Task: estimate the PBEsol ΔSCF on r2SCAN+rVV10 geometries result for a surface Hf atom (bonded to 4 O and 2 H; 0.8 Å below the adsorbate-free surface's top heavy atom) beside reacted SiHMe3 (split into C3H9Si (on Hf and O) and H (on Hf)) on clean monoclinic HfO2(001) slab (surface coverage 0.95 nm⁻²) (remark: its lab check passed, but had no case like this; the surface is metastable, as it has a lower form; its calibration, in a metal, may not carry over; other products may be lower; less sure for a transition metal in a compound).
Answer: BE(Hf 4f7/2) relative to E_vac of the surface prior to adsorption (single-line experimental calibration) 21.75 eV